Relaxed structures from a DFT study of C2H5 adsorbed on Mo(110) precovered with 1.7 PhEt per nm²

They can include metastable forms and reference structures, such as a clean host or a free molecule. Learned potentials proposed many of the starting structures, and made any amorphous part.

A slab (C26H35Mo100), relaxed in rev-vdW-DF2 with the first 50 atoms held:
161
Lattice="13.6343 0 0 -4.5448 12.8545 0 0 0 25" pbc="T T F"
Mo 0 0 6
Mo 2.727 0 6
Mo 5.454 0 6
Mo 8.181 0 6
Mo 10.907 0 6
Mo -0.909 2.571 6
Mo 1.818 2.571 6
Mo 4.545 2.571 6
Mo 7.272 2.571 6
Mo 9.998 2.571 6
Mo -1.818 5.142 6
Mo 0.909 5.142 6
Mo 3.636 5.142 6
Mo 6.363 5.142 6
Mo 9.089 5.142 6
Mo -2.727 7.713 6
Mo 0 7.713 6
Mo 2.727 7.713 6
Mo 5.454 7.713 6
Mo 8.181 7.713 6
Mo -3.636 10.284 6
Mo -0.909 10.284 6
Mo 1.818 10.284 6
Mo 4.545 10.284 6
Mo 7.272 10.284 6
Mo 0.909 1.286 8.226
Mo 3.636 1.286 8.226
Mo 6.363 1.286 8.226
Mo 9.089 1.286 8.226
Mo 11.816 1.286 8.226
Mo 0 3.856 8.226
Mo 2.727 3.856 8.226
Mo 5.454 3.856 8.226
Mo 8.181 3.856 8.226
Mo 10.907 3.856 8.226
Mo -0.909 6.427 8.226
Mo 1.818 6.427 8.226
Mo 4.545 6.427 8.226
Mo 7.272 6.427 8.226
Mo 9.999 6.427 8.226
Mo -1.818 8.998 8.226
Mo 0.909 8.998 8.226
Mo 3.636 8.998 8.226
Mo 6.363 8.998 8.226
Mo 9.089 8.998 8.226
Mo -2.727 11.569 8.226
Mo 0 11.569 8.226
Mo 2.727 11.569 8.226
Mo 5.454 11.569 8.226
Mo 8.181 11.569 8.226
Mo 1.82 2.572 10.431
Mo 9.994 2.573 10.422
Mo -1.814 5.147 10.437
Mo 3.637 5.138 10.444
Mo 0.004 7.723 10.437
Mo 5.465 7.718 10.438
Mo 1.819 10.271 10.44
Mo -4.535 12.848 10.449
Mo 3.642 12.851 10.434
Mo 2.722 0.001 10.479
Mo 10.9 0.01 10.462
Mo 4.519 2.575 10.453
Mo 7.264 2.583 10.478
Mo 12.722 2.573 10.469
Mo 0.913 5.141 10.478
Mo 9.099 5.119 10.454
Mo 6.352 5.161 10.451
Mo -2.707 7.713 10.454
Mo 2.746 7.705 10.478
Mo 8.205 7.698 10.472
Mo -0.917 10.289 10.473
Mo 4.526 10.283 10.465
Mo 7.242 10.285 10.456
Mo 9.99 10.293 10.468
Mo 0.92 12.843 10.462
Mo 0.876 1.263 12.618
Mo 3.66 1.272 12.579
Mo 6.336 1.295 12.568
Mo 11.785 1.289 12.551
Mo 0.019 3.791 12.593
Mo 8.178 3.885 12.567
Mo 7.258 6.437 12.579
Mo 1.783 6.457 12.586
Mo -1.838 8.985 12.577
Mo 0.916 9.002 12.567
Mo 3.658 8.998 12.586
Mo 6.372 8.995 12.577
Mo 9.08 9.005 12.576
Mo 0.012 11.565 12.581
Mo 8.217 11.58 12.625
Mo 9.096 1.275 12.667
Mo 5.487 3.84 12.745
Mo 2.735 3.853 12.695
Mo 10.905 3.883 12.676
Mo -0.912 6.416 12.682
Mo 4.541 6.414 12.707
Mo 9.979 6.446 12.749
Mo -2.722 11.577 12.715
Mo 2.745 11.581 12.694
Mo 5.5 11.55 12.752
C -3.94 12.427 14.421
C 7.479 0.493 14.584
C -1.191 4.603 14.633
C 2.952 5.592 14.599
H 0.581 0.674 14.693
H -2.098 11.137 14.661
H 8.654 12.063 14.69
H 6.591 1.116 14.84
C 9.992 4.9 14.806
C 5.4 5.394 14.824
C -2.147 6.885 14.805
C 3.951 11.122 14.845
C 9.932 0.307 14.877
C 8.768 1.141 14.854
C 3.967 3.353 14.88
H -0.337 3.945 14.9
C 5.295 3.942 14.925
C 11.129 4.016 14.865
C 2.79 4.166 14.886
C -0.988 6.032 14.859
H 2.072 6.22 14.866
C 4.239 6.256 14.876
C 10.119 6.36 14.914
C 5.277 11.717 14.939
C 2.746 11.917 14.869
H 9.025 4.494 15.139
H 10.88 0.743 15.218
H 3.875 2.311 15.211
H 6.342 5.827 15.183
H -2.018 7.92 15.154
H 3.866 10.091 15.202
H 8.794 2.122 15.335
C -2.903 11.698 15.268
H 0.647 11.956 15.325
H 11.04 3.045 15.356
H 6.093 3.396 15.437
H 1.881 3.794 15.36
H -0.093 6.384 15.375
H 6.074 11.146 15.421
H 3.414 8.118 15.508
H 8.117 6.813 15.559
H 5.186 8.03 15.635
H 9.208 8.191 15.565
H 1.423 10.385 15.583
C 1.57 11.472 15.711
C 9.151 7.111 15.806
C 4.254 7.456 15.794
H -3.352 10.906 15.885
H -2.313 12.386 15.891
C 1.747 11.813 17.197
H 6.408 0.044 17.344
C 9.422 6.884 17.299
C 4.118 7.068 17.273
H 3.187 6.507 17.45
H 9.336 5.817 17.556
H 4.959 6.432 17.59
H 10.437 7.212 17.57
H 2.644 11.321 17.606
H 0.878 11.481 17.785
H 8.705 7.443 17.921
H 4.105 7.961 17.917

A slab (C26H35Mo100), relaxed in rev-vdW-DF2 with the first 50 atoms held:
161
Lattice="13.6343 0 0 -4.5448 12.8545 0 0 0 25" pbc="T T F"
Mo 0 0 6
Mo 2.727 0 6
Mo 5.454 0 6
Mo 8.181 0 6
Mo 10.907 0 6
Mo -0.909 2.571 6
Mo 1.818 2.571 6
Mo 4.545 2.571 6
Mo 7.272 2.571 6
Mo 9.998 2.571 6
Mo -1.818 5.142 6
Mo 0.909 5.142 6
Mo 3.636 5.142 6
Mo 6.363 5.142 6
Mo 9.089 5.142 6
Mo -2.727 7.713 6
Mo 0 7.713 6
Mo 2.727 7.713 6
Mo 5.454 7.713 6
Mo 8.181 7.713 6
Mo -3.636 10.284 6
Mo -0.909 10.284 6
Mo 1.818 10.284 6
Mo 4.545 10.284 6
Mo 7.272 10.284 6
Mo 0.909 1.286 8.226
Mo 3.636 1.286 8.226
Mo 6.363 1.286 8.226
Mo 9.089 1.286 8.226
Mo 11.816 1.286 8.226
Mo 0 3.856 8.226
Mo 2.727 3.856 8.226
Mo 5.454 3.856 8.226
Mo 8.181 3.856 8.226
Mo 10.907 3.856 8.226
Mo -0.909 6.427 8.226
Mo 1.818 6.427 8.226
Mo 4.545 6.427 8.226
Mo 7.272 6.427 8.226
Mo 9.999 6.427 8.226
Mo -1.818 8.998 8.226
Mo 0.909 8.998 8.226
Mo 3.636 8.998 8.226
Mo 6.363 8.998 8.226
Mo 9.089 8.998 8.226
Mo -2.727 11.569 8.226
Mo 0 11.569 8.226
Mo 2.727 11.569 8.226
Mo 5.454 11.569 8.226
Mo 8.181 11.569 8.226
Mo 4.556 2.566 10.448
Mo 9.087 5.127 10.443
Mo -2.72 7.713 10.437
Mo 2.73 7.696 10.436
Mo -0.886 10.282 10.441
Mo 4.558 10.284 10.438
Mo 7.259 10.292 10.45
Mo -1.819 12.844 10.444
Mo 5.433 0.005 10.451
Mo 8.18 0.004 10.475
Mo 10.93 -0.001 10.454
Mo -0.898 2.56 10.459
Mo 1.846 2.575 10.454
Mo 7.267 2.587 10.452
Mo 10.014 2.559 10.466
Mo 3.656 5.131 10.476
Mo 6.373 5.15 10.45
Mo 11.797 5.143 10.463
Mo 0.89 5.152 10.459
Mo -0.004 7.725 10.462
Mo 5.438 7.711 10.463
Mo 8.175 7.716 10.478
Mo -3.626 10.274 10.457
Mo 1.832 10.268 10.467
Mo -4.544 12.85 10.451
Mo 0.905 1.251 12.592
Mo 9.104 1.28 12.556
Mo 0.019 3.848 12.575
Mo 8.198 3.835 12.573
Mo 2.675 3.865 12.605
Mo 10.941 3.854 12.58
Mo 1.843 6.417 12.572
Mo 4.556 6.414 12.602
Mo 7.268 6.408 12.568
Mo 0.926 8.966 12.583
Mo 9.062 9.031 12.587
Mo -2.666 11.534 12.556
Mo 0.018 11.55 12.585
Mo 2.683 11.573 12.568
Mo 8.244 11.585 12.606
Mo 3.638 1.283 12.699
Mo 6.408 1.267 12.744
Mo 11.833 1.274 12.7
Mo 5.448 3.84 12.7
Mo -0.875 6.405 12.748
Mo 10.005 6.423 12.675
Mo -1.803 8.968 12.69
Mo 3.642 9.002 12.694
Mo 5.458 11.54 12.686
Mo 6.393 8.982 12.757
C 13.093 0.485 14.412
H 11.201 1.701 14.649
C 3.835 2.971 14.585
C 10.131 8.104 14.582
C 3.799 10.722 14.567
H 0.487 0.893 14.659
H 8.628 12.253 14.7
C 6.291 2.834 14.819
H 2.93 3.573 14.85
C 11.158 5.874 14.818
C 4.834 8.496 14.792
H 9.241 8.73 14.834
H 2.897 11.333 14.814
C 4.899 0.762 14.891
C 6.208 1.381 14.929
C 3.704 1.547 14.889
C 5.107 3.671 14.862
C -1.157 6.479 14.941
C 9.953 6.669 14.851
C -1.059 7.922 14.928
C -2.221 8.751 14.874
C 3.619 9.288 14.853
C 5.071 11.377 14.883
C 6.148 9.112 14.952
C 6.229 10.554 14.966
H 11.071 4.827 15.144
H 4.754 7.462 15.146
H 7.227 3.282 15.178
H 7.824 6.596 15.159
H 0.285 12.57 15.217
H 2.795 1.157 15.348
C 12.053 1.212 15.255
H -0.129 8.359 15.294
H -2.204 9.736 15.345
H 7.157 10.986 15.346
H 5.068 12.368 15.342
H 7.031 0.847 15.412
H -0.353 5.904 15.406
H 8.679 5.089 15.52
H 4.204 5.486 15.523
H 6.929 8.549 15.467
H 1.591 9.427 15.493
C 8.749 6.187 15.624
H 2.275 7.788 15.601
H 5.974 5.466 15.669
H 12.487 2.054 15.814
C 5.067 4.852 15.805
C 2.5 8.858 15.771
H 11.52 0.539 15.943
C 8.787 6.576 17.108
H 8.827 7.669 17.23
C 4.934 4.43 17.275
C 2.827 9.102 17.25
H 4.026 3.828 17.431
H 3.037 10.167 17.436
H 5.797 3.823 17.588
H 7.895 6.206 17.637
H 9.678 6.152 17.597
H 3.715 8.527 17.554
H 4.877 5.31 17.935
H 1.988 8.802 17.897

A slab (C26H35Mo100), relaxed in rev-vdW-DF2 with the first 50 atoms held:
161
Lattice="13.6343 0 0 -4.5448 12.8545 0 0 0 25" pbc="T T F"
Mo 0 0 6
Mo 2.727 0 6
Mo 5.454 0 6
Mo 8.181 0 6
Mo 10.907 0 6
Mo -0.909 2.571 6
Mo 1.818 2.571 6
Mo 4.545 2.571 6
Mo 7.272 2.571 6
Mo 9.998 2.571 6
Mo -1.818 5.142 6
Mo 0.909 5.142 6
Mo 3.636 5.142 6
Mo 6.363 5.142 6
Mo 9.089 5.142 6
Mo -2.727 7.713 6
Mo 0 7.713 6
Mo 2.727 7.713 6
Mo 5.454 7.713 6
Mo 8.181 7.713 6
Mo -3.636 10.284 6
Mo -0.909 10.284 6
Mo 1.818 10.284 6
Mo 4.545 10.284 6
Mo 7.272 10.284 6
Mo 0.909 1.286 8.226
Mo 3.636 1.286 8.226
Mo 6.363 1.286 8.226
Mo 9.089 1.286 8.226
Mo 11.816 1.286 8.226
Mo 0 3.856 8.226
Mo 2.727 3.856 8.226
Mo 5.454 3.856 8.226
Mo 8.181 3.856 8.226
Mo 10.907 3.856 8.226
Mo -0.909 6.427 8.226
Mo 1.818 6.427 8.226
Mo 4.545 6.427 8.226
Mo 7.272 6.427 8.226
Mo 9.999 6.427 8.226
Mo -1.818 8.998 8.226
Mo 0.909 8.998 8.226
Mo 3.636 8.998 8.226
Mo 6.363 8.998 8.226
Mo 9.089 8.998 8.226
Mo -2.727 11.569 8.226
Mo 0 11.569 8.226
Mo 2.727 11.569 8.226
Mo 5.454 11.569 8.226
Mo 8.181 11.569 8.226
Mo 2.726 0.002 10.449
Mo 1.841 2.574 10.446
Mo 4.548 2.57 10.443
Mo 9.091 5.128 10.438
Mo -2.721 7.711 10.434
Mo 2.721 7.698 10.43
Mo -0.89 10.282 10.443
Mo 4.555 10.286 10.443
Mo 7.26 10.294 10.447
Mo 5.437 0.007 10.454
Mo 10.927 0.001 10.463
Mo -0.901 2.561 10.457
Mo 7.262 2.577 10.459
Mo 10.014 2.554 10.46
Mo 0.899 5.143 10.466
Mo 3.66 5.138 10.469
Mo 6.365 5.144 10.453
Mo 11.801 5.142 10.454
Mo -0.005 7.726 10.453
Mo 5.434 7.716 10.465
Mo 8.168 7.714 10.474
Mo -3.626 10.275 10.456
Mo 1.835 10.271 10.465
Mo 3.643 12.849 10.469
Mo 9.087 12.853 10.454
Mo 0.877 1.251 12.575
Mo 9.087 1.294 12.563
Mo 0.015 3.852 12.567
Mo 8.226 3.854 12.553
Mo 10.939 3.856 12.578
Mo 1.831 6.421 12.559
Mo 7.281 6.404 12.562
Mo 4.554 6.458 12.579
Mo 0.921 8.967 12.583
Mo 9.068 9.035 12.59
Mo -2.659 11.524 12.56
Mo 0.009 11.526 12.568
Mo 2.667 11.598 12.593
Mo 8.243 11.581 12.599
Mo 3.599 1.283 12.722
Mo 6.379 1.276 12.655
Mo 11.825 1.274 12.707
Mo 2.733 3.867 12.654
Mo 5.476 3.858 12.729
Mo 10.002 6.425 12.661
Mo -1.815 8.956 12.695
Mo 3.621 9.002 12.684
Mo 6.403 8.98 12.744
Mo 5.448 11.522 12.698
Mo -0.893 6.41 12.753
C 13.091 0.467 14.408
C 10.164 8.134 14.621
C 3.827 10.702 14.564
H 0.493 0.854 14.652
H 11.206 1.69 14.666
H 8.613 12.231 14.688
C 5.082 1.254 14.801
C 5.977 2.404 14.759
C 3.142 2.788 14.798
C 4.041 3.936 14.79
C 11.159 5.868 14.777
C 9.985 6.703 14.844
C 4.799 8.443 14.752
C 3.608 9.271 14.841
H 2.945 11.341 14.82
C 3.665 1.45 14.944
C 5.474 3.757 14.935
C -1.12 6.421 14.923
C -1.02 7.879 14.872
C -2.169 8.741 14.878
H 9.288 8.772 14.875
C 6.131 9.02 14.939
C 5.115 11.319 14.889
C 6.249 10.457 14.969
H 7.006 2.246 15.104
H 2.116 2.953 15.141
H 11.042 4.821 15.101
H 4.684 7.403 15.097
H 5.487 0.301 15.154
H 3.636 4.886 15.156
H -0.08 8.3 15.239
C 12.061 1.195 15.263
H 9.075 6.325 15.315
H 7.189 10.863 15.347
H 3.066 0.687 15.44
H 6.897 8.423 15.443
H -2.106 9.719 15.36
H 5.138 12.303 15.361
H -0.168 4.585 15.494
H 6.011 5.75 15.536
H 0.896 5.987 15.545
H 1.592 9.452 15.516
H 7.342 4.589 15.56
H 2.252 7.804 15.617
H 12.501 2.033 15.823
C 6.269 4.708 15.802
C -0.131 5.655 15.782
C 2.496 8.87 15.779
H 11.531 0.521 15.953
C 6.037 4.476 17.301
C -0.407 5.809 17.284
C 2.852 9.11 17.253
H 3.077 10.172 17.436
H -1.417 5.454 17.538
H 3.739 8.524 17.541
H 6.311 3.448 17.585
H 4.978 4.624 17.561
H -0.339 6.866 17.587
H 0.319 5.236 17.881
H 6.638 5.17 17.907
H 2.021 8.817 17.913

A slab (C24H30Mo100), relaxed in rev-vdW-DF2 with the first 50 atoms held:
154
Lattice="13.6343 0 0 -4.5448 12.8545 0 0 0 25" pbc="T T F"
Mo 0 0 6
Mo 2.727 0 6
Mo 5.454 0 6
Mo 8.181 0 6
Mo 10.907 0 6
Mo -0.909 2.571 6
Mo 1.818 2.571 6
Mo 4.545 2.571 6
Mo 7.272 2.571 6
Mo 9.998 2.571 6
Mo -1.818 5.142 6
Mo 0.909 5.142 6
Mo 3.636 5.142 6
Mo 6.363 5.142 6
Mo 9.089 5.142 6
Mo -2.727 7.713 6
Mo 0 7.713 6
Mo 2.727 7.713 6
Mo 5.454 7.713 6
Mo 8.181 7.713 6
Mo -3.636 10.284 6
Mo -0.909 10.284 6
Mo 1.818 10.284 6
Mo 4.545 10.284 6
Mo 7.272 10.284 6
Mo 0.909 1.286 8.226
Mo 3.636 1.286 8.226
Mo 6.363 1.286 8.226
Mo 9.089 1.286 8.226
Mo 11.816 1.286 8.226
Mo 0 3.856 8.226
Mo 2.727 3.856 8.226
Mo 5.454 3.856 8.226
Mo 8.181 3.856 8.226
Mo 10.907 3.856 8.226
Mo -0.909 6.427 8.226
Mo 1.818 6.427 8.226
Mo 4.545 6.427 8.226
Mo 7.272 6.427 8.226
Mo 9.999 6.427 8.226
Mo -1.818 8.998 8.226
Mo 0.909 8.998 8.226
Mo 3.636 8.998 8.226
Mo 6.363 8.998 8.226
Mo 9.089 8.998 8.226
Mo -2.727 11.569 8.226
Mo 0 11.569 8.226
Mo 2.727 11.569 8.226
Mo 5.454 11.569 8.226
Mo 8.181 11.569 8.226
Mo 1.822 2.563 10.436
Mo 4.526 2.58 10.449
Mo 9.998 2.571 10.427
Mo -1.815 5.148 10.436
Mo 3.637 5.138 10.443
Mo 0.002 7.725 10.439
Mo 5.464 7.716 10.433
Mo 1.815 10.274 10.444
Mo 3.642 12.852 10.433
Mo 2.737 0.003 10.462
Mo 10.902 0.015 10.465
Mo 7.265 2.582 10.478
Mo 12.717 2.569 10.474
Mo 0.912 5.141 10.477
Mo 9.1 5.118 10.454
Mo 6.353 5.16 10.451
Mo -2.71 7.712 10.453
Mo 2.743 7.706 10.476
Mo 8.202 7.691 10.469
Mo -0.915 10.288 10.474
Mo 4.526 10.283 10.46
Mo 7.253 10.29 10.463
Mo 9.992 10.282 10.452
Mo 0.921 12.845 10.462
Mo -4.534 12.85 10.452
Mo 11.844 1.244 12.581
Mo 0.908 1.275 12.59
Mo 3.643 1.267 12.587
Mo 6.333 1.294 12.57
Mo 0.025 3.798 12.588
Mo 8.183 3.882 12.567
Mo 7.261 6.438 12.579
Mo 1.78 6.462 12.585
Mo -1.841 9.004 12.591
Mo 0.915 9.002 12.573
Mo 3.657 8.996 12.584
Mo 6.369 8.99 12.57
Mo 9.079 9.024 12.59
Mo -2.728 11.571 12.613
Mo -0.016 11.562 12.598
Mo 8.219 11.552 12.598
Mo 9.113 1.27 12.658
Mo 5.489 3.84 12.743
Mo 2.739 3.857 12.698
Mo 10.912 3.877 12.671
Mo -0.915 6.425 12.682
Mo 4.537 6.415 12.704
Mo 9.978 6.447 12.747
Mo 5.482 11.543 12.747
Mo 2.743 11.583 12.697
C 7.492 0.493 14.58
C -1.191 4.609 14.627
C 2.955 5.597 14.594
H 6.603 1.115 14.837
C 8.781 1.143 14.846
C 9.992 4.896 14.793
C 5.402 5.4 14.822
C -2.156 6.887 14.811
C 3.972 11.127 14.841
C 9.948 0.314 14.869
C 3.97 3.359 14.889
C 5.297 3.948 14.925
H -0.335 3.954 14.896
C 11.131 4.016 14.857
C 2.795 4.172 14.888
C -0.996 6.038 14.859
H 2.074 6.225 14.86
C 4.241 6.262 14.872
C 10.112 6.357 14.911
C 5.295 11.724 14.934
C 2.762 11.917 14.869
H 9.025 4.486 15.126
H 10.896 0.748 15.209
H 3.875 2.319 15.225
H 6.344 5.835 15.18
H -2.033 7.921 15.165
H 3.889 10.096 15.199
H 8.805 2.128 15.32
H 11.048 3.047 15.353
H 6.097 3.404 15.434
H 1.885 3.799 15.36
H -0.1 6.393 15.373
H 6.098 11.158 15.413
H 0.669 11.951 15.364
H 3.414 8.126 15.495
H 8.108 6.801 15.559
H 5.185 8.039 15.625
H 9.199 8.18 15.584
H 1.454 10.384 15.605
C 1.6 11.472 15.73
C 9.142 7.099 15.81
C 4.254 7.466 15.786
C 1.809 11.812 17.212
C 9.412 6.853 17.3
C 4.116 7.084 17.266
H 6.473 0.043 17.355
H 3.186 6.522 17.443
H 9.327 5.782 17.546
H 4.957 6.45 17.587
H 10.427 7.178 17.574
H 2.713 11.321 17.603
H 0.951 11.483 17.817
H 8.696 7.404 17.927
H 4.1 7.98 17.905
